Crystal & Symmetry & System & Theory & Result \\
\hline
Lu$_{3}$Ni$_{2}$Rh & P4/mmm & - & GGA-PBEsol & density of states within about 0.4 eV of the Fermi level 0.582 states/eV per atom \\
HfMn3CuZn & R3m & - & GGA-PBEsol & density of states within about 0.4 eV of the Fermi level 0.977 states/eV per atom; shear modulus (Hill average) 82.34 GPa; Young's modulus (Hill average) 217.2 GPa; highest zone-centre vibration of the computed cell 353.3 cm⁻¹; energy of mixing from HfCu4Zn and HfMn4Zn in the F-43m structure 73.40 meV/atom; Poisson's ratio (Hill average) 0.319 \\
AlSn3Cu2 & Fmm2 & - & GGA-PBEsol & density of states within about 0.4 eV of the Fermi level 0.377 states/eV per atom; highest zone-centre vibration of the computed cell 184.4 cm⁻¹; energy of mixing from Al2Cu and Sn2Cu in the I4/mcm structure 54.33 meV/atom \\
Al$_{3}$Co$_{2}$Rh & P4/mmm & - & GGA-PBEsol & density of states within about 0.4 eV of the Fermi level 0.425 states/eV per atom; spin polarisation near the Fermi level 5.95 %; largest spin moment on one atom 0.101 μB \\
Cu$_{6}$InRh$_{3}$Sn$_{2}$ & C2/m & - & HSE & density of states within about 0.4 eV of the Fermi level 0.324 states/eV per atom; energy of mixing from RhCu2In and RhCu2Sn in the P4/mmm structure -5.916 meV/atom \\
Cd$_{2}$Mg$_{3}$ & C2/m & - & rev-vdW-DF2 & density of states within about 0.4 eV of the Fermi level 0.338 states/eV per atom \\
ZrTi2O & Cmmm & - & vdW-DF2 & density of states within about 0.4 eV of the Fermi level 0.694 states/eV per atom \\
Pd$_{10}$TaZr & C2/m & - & r²SCAN & density of states within about 0.4 eV of the Fermi level 0.458 states/eV per atom \\
AlIn$_{3}$Te$_{8}$ & C2/m & in the AlIn$_{3}$Se$_{8}$ lattice & rVV10 & density of states within about 0.4 eV of the Fermi level 0.527 states/eV per atom \\
Co$_{6}$Ga$_{3}$NbTa$_{2}$ & Immm & - & GGA-PBEsol & density of states within about 0.4 eV of the Fermi level 0.524 states/eV per atom; spin polarisation near the Fermi level -0.30 %; shear modulus (Hill average) 92.98 GPa; Young's modulus (Hill average) 244.7 GPa; highest zone-centre vibration of the computed cell 249.1 cm⁻¹; largest spin moment on one atom 1.016 μB \\
N$_{3}$TaTi$_{2}$ & P31m & - & r2SCAN+SOC & density of states within about 0.4 eV of the Fermi level 0.650 states/eV per atom \\
AuGa$_{2}$La$_{3}$ & P4/mmm & - & r²SCAN & density of states within about 0.4 eV of the Fermi level 0.766 states/eV per atom \\
Ba$_{3}$Cr$_{2}$S$_{6}$ & I4/mmm & - & optPBE-vdW & density of states within about 0.4 eV of the Fermi level 0.310 states/eV per atom; spin polarisation near the Fermi level 83.11 %; largest spin moment on one atom 2.782 μB \\
AgAu$_{5}$ & P2/m & - & DFT-LDA & density of states within about 0.4 eV of the Fermi level 0.286 states/eV per atom \\
CN$_{2}$Nb$_{2}$V & Amm2 & - & optPBE-vdW & density of states within about 0.4 eV of the Fermi level 0.510 states/eV per atom \\
Te$_{6}$TiZr$_{2}$ & R$\bar{3}$ & - & r2SCAN+rVV10 & density of states within about 0.4 eV of the Fermi level 0.385 states/eV per atom; highest zone-centre vibration of the computed cell 232.8 cm⁻¹ \\